Computed values

We ran HSE on the monoclinic In<sub>3</sub>Se<sub>2</sub>S<sub>2</sub>(001) surface [C2/m] (13.3-Å-thick slab) and found that its mean density of states in a window of roughly ±0.2 eV centred on E<sub>F</sub> is 0.174 states/eV per atom.